Computed values

## ordered Sr₀.₅Ca₀.₅Ag (P4/mmm)
r²SCAN results
optical absorption per unit volume of a small spherical particle in water between 400 and 700 nm: 37 μm²/μm³
optical absorption per unit volume of a small spherical particle in water between 700 and 1350 nm: 11 μm²/μm³

## VIr (Cmmm)
r²SCAN results
optical absorption per unit volume of a small spherical particle in water between 400 and 700 nm: 6.7 μm²/μm³
optical absorption per unit volume of a small spherical particle in water between 700 and 1350 nm: 2.7 μm²/μm³

## ordered Ta₀.₅Nb₂.₅Pt (P-4m2)
r²SCAN results
optical absorption per unit volume of a small spherical particle in water between 400 and 700 nm: 9.4 μm²/μm³
optical absorption per unit volume of a small spherical particle in water between 700 and 1350 nm: 3.0 μm²/μm³

## YPtZn3 (P21/m)
r²SCAN results
optical absorption per unit volume of a small spherical particle in water between 400 and 700 nm: 19 μm²/μm³
optical absorption per unit volume of a small spherical particle in water between 700 and 1350 nm: 4.1 μm²/μm³

## Pd3Ga (P4/mbm)
r²SCAN results
optical absorption per unit volume of a small spherical particle in water between 400 and 700 nm: 17 μm²/μm³
optical absorption per unit volume of a small spherical particle in water between 700 and 1350 nm: 4.2 μm²/μm³

## Ga₃Re (P4₂/mnm)
r²SCAN results
optical absorption per unit volume of a small spherical particle in water between 400 and 700 nm: 8.9 μm²/μm³
optical absorption per unit volume of a small spherical particle in water between 700 and 1350 nm: 3.7 μm²/μm³

## InSnSr₂ (P4/mmm)
r²SCAN results
optical absorption per unit volume of a small spherical particle in water between 400 and 700 nm: 31 μm²/μm³
optical absorption per unit volume of a small spherical particle in water between 700 and 1350 nm: 5.8 μm²/μm³

## BMn₂Pd₆ (P4/mmm)
r²SCAN results
optical absorption per unit volume of a small spherical particle in water between 400 and 700 nm: 17 μm²/μm³
optical absorption per unit volume of a small spherical particle in water between 700 and 1350 nm: 3.6 μm²/μm³

## La2RuAuIn (P21/m)
r²SCAN results
optical absorption per unit volume of a small spherical particle in water between 400 and 700 nm: 15 μm²/μm³
optical absorption per unit volume of a small spherical particle in water between 700 and 1350 nm: 4.9 μm²/μm³

## Ba₂SbSn₃ (Fmmm)
r²SCAN results
optical absorption per unit volume of a small spherical particle in water between 400 and 700 nm: 16 μm²/μm³
optical absorption per unit volume of a small spherical particle in water between 700 and 1350 nm: 10 μm²/μm³

## BPdRh (C2/m)
r²SCAN results
optical absorption per unit volume of a small spherical particle in water between 400 and 700 nm: 19 μm²/μm³
optical absorption per unit volume of a small spherical particle in water between 700 and 1350 nm: 4.5 μm²/μm³

## BiC₄Ti₈ (C2/m)
r²SCAN results
optical absorption per unit volume of a small spherical particle in water between 400 and 700 nm: 13 μm²/μm³
optical absorption per unit volume of a small spherical particle in water between 700 and 1350 nm: 6.1 μm²/μm³

## GeNbS2 (P63/mmc)
r²SCAN results
optical absorption per unit volume of a small spherical particle in water between 400 and 700 nm: 13 μm²/μm³
optical absorption per unit volume of a small spherical particle in water between 700 and 1350 nm: 8.3 μm²/μm³

## C₂HfSb₂Ti₃ (P3m1)
r²SCAN results
optical absorption per unit volume of a small spherical particle in water between 400 and 700 nm: 17 μm²/μm³
optical absorption per unit volume of a small spherical particle in water between 700 and 1350 nm: 5.5 μm²/μm³

## Mn₂Zn (I4/mmm)
r²SCAN results
optical absorption per unit volume of a small spherical particle in water between 400 and 700 nm: 19 μm²/μm³
optical absorption per unit volume of a small spherical particle in water between 700 and 1350 nm: 5.4 μm²/μm³

## P₂Rh₃Sc (C2/m)
r²SCAN results
optical absorption per unit volume of a small spherical particle in water between 400 and 700 nm: 12 μm²/μm³
optical absorption per unit volume of a small spherical particle in water between 700 and 1350 nm: 4.3 μm²/μm³